Task: estimate the r²SCAN result for a neutral Au vacancy (8-fold site) in Sr2Au3Ga4Bi [P-4m2] (30-atom cell, from the pure elements).
Answer: defect formation enthalpy ΔHf 0.5 eV